With r2SCAN+rVV10, we obtain for a lone Sn adatom on TiN(111) with O filling all the sites that the next N layer would occupy (remark: an idealized termination) a closest O separation at the energetically most favourable adsorption site of 2.17 angstrom, an adsorption height at the most stable site, measured from the clean surface's topmost atom of 1.59 angstrom, a Bader charge in the ground-state adsorption site of 1.44 e and an absolute Hirshfeld spin moment of the adatom at its most stable site of 0.00 μ_B.